r2SCAN predicts that Ca2RuZn3 (R-3m) has a density of 5.62 g/cm³, an energy above competing phases of -8 meV/atom, a cohesive energy of 2.74 eV/atom and a states at Fermi level of 0.46 per eV per atom.
r2SCAN predicts that Hf2Ni3Rh3 (Pmmm) has a density of 12.53 g/cm³, an energy above competing phases of 0 meV/atom, a cohesive energy of 6.03 eV/atom and a states at Fermi level of 0.42 per eV per atom.